| crystal | space group | method | average DOS within approximately ±0.2 eV of the Fermi level [states/eV per atom] |
|---|---|---|---|
| Au₃Ca₂Ga₄Ni | #115 | WC | 0.451 |